- YAl3N4 (space group Cm, #8), Au on the Y site, an ordered alloy: HSE06 distance from the Au atom to its nearest neighbour, N (charge +2) 2.01 Å, displacement of the Au atom from the lattice site (charge +2) 0.90 Å, distance from the Au atom to its nearest neighbour, N (charge 0) 2.10 Å, displacement of the Au atom from the lattice site (charge 0) 0.18 Å, distance from the Au atom to its nearest neighbour, N (charge -1) 2.08 Å, displacement of the Au atom from the lattice site (charge -1) 0.44 Å